r2SCAN predicts that Ba₂La₄S₅O₃ [Cm] has a mean interatomic distance between oxygen and its 4 nearest neighbouring atoms of 2.516 angstrom and a mean interatomic distance between sulfur and its 4 nearest neighbouring atoms of 2.941 angstrom.